DFT results

* MgMn$_{3}$Se$_{4}$ (space group #31): r2SCAN+rVV10 (remark: without LO-TO splitting) top optical phonon 284 cm⁻¹